DFT results

compound; space group; functional; vt (polycrystal) [km s⁻¹]; ΘD (elastic) [K]
orthorhombic Al₂As₂GaSb; #44; r2SCAN meta-GGA; 3.062; 346.7
monoclinic GePd₈Sn; #12; MACE-MPA-0 (machine-learned potential); 2.001; 260.2
orthorhombic HgMg₆O₇; #71; DFT (PBEsol); 3.966; 606.0
rhombohedral AsAuBa₂; #160; DFT (PBEsol); 1.440; 144.6
Rb2CaBrClI2; Immm; DFT (PBEsol); 1.425; 139.9
orthorhombic Ag₂Br₃Cl₃Na₄; #38; PET-OMat-S+D3(BJ) (machine-learned potential); 1.867; 218.3
triclinic CuGaHg₂STe₃; #1; DFT (PBEsol); 1.672; 184.1
monoclinic CdHgSeTe₃Zn₂; #8; Stillinger-Weber (force field); 1.806; 195.1
Zn2PCl2; C2/m; DFT (PBEsol); 2.169; 265.4
α-VIr; Cmmm; DFT (PBEsol); 2.924; 410.3
CaZnGa4O8; F-43m; DFT (PBEsol); 3.103; 466.0
orthorhombic SeTe₂Zn₃; #44; DFT (PBEsol); 2.124; 238.5
Sc2Zr2FeRuCo2; I4mm; PET-OMat-S (machine-learned potential); 2.941; 387.4
tetragonal In₂N₄ScY; #111; PET-MAD-S 1.6 (machine-learned potential); 2.804; 372.2
orthorhombic GeO₈Si₂Sn; #71; DFT (PBEsol); 5.010; 788.4
In2SnTe3S2; P1; r2SCAN meta-GGA; 1.396; 138.0
Cu3AlGa2S6; C2/m; DFT (PBEsol); 2.304; 291.4
orthorhombic GeHfO₈Pb₂; #35; r2SCAN meta-GGA; 3.070; 441.7
MgHg2Be3S6; Cm; DFT (PBEsol); 2.569; 323.1
tetragonal LaSc₄; #139; r2SCAN meta-GGA; 1.936; 215.3
orthorhombic AlGa₃LuTi₂; #42; PET-OMAD-S (machine-learned potential); 2.704; 348.8
tetragonal CdHg₂MgTe₄; #111; MACE-MPA-0 (machine-learned potential); 1.487; 149.8
triclinic Ga₂MgSSe₂Te; #1; DFT (PBEsol); 2.013; 225.8
monoclinic Ag₂In₂SeTe₃; #5; DFT (PBEsol); 1.551; 164.6
rhombohedral CoH₆Pt; #148; HSE06 hybrid DFT; 2.112; 359.9
tetragonal AsCa₄ClSSe; #119; MACE-MPA-0 (machine-learned potential); 3.155; 352.7
orthorhombic Be₂HgSSe₂; #36; DFT (PBEsol); 2.507; 311.7
monoclinic CaGeO₅Si; #15; DFT (PBEsol); 3.784; 569.6
triclinic In₂MgS₂SeTe; #1; DFT (PBEsol); 1.807; 197.4
tetragonal B₂GaInN₄; #121; DFT (PBEsol); 4.837; 765.7
monoclinic AgAl₃Cu₂O₆; #12; PET-OMAD-S (machine-learned potential); 3.567; 547.2
monoclinic AsBiSb₂Sn₂Zn₂; #5; SevenNet-l3i5 (machine-learned potential); 1.407; 149.2